Computed values

SiO2 in non-crystalline form, one Ne atom, at one cell's bottleneck, in a ring of 7 Si and 7 O atoms, centred 2.26 Å from the nearest atom of the undisturbed glass, closest contact Ne to O 2.43 Å, at the transition state by r²SCAN+rVV10 (remark: a learned potential made the glass) -> harmonic wavenumber of the guest with the glass held still (highest mode) 240 cm-1, harmonic wavenumber of the guest with the glass held still (2nd highest mode) 180 cm-1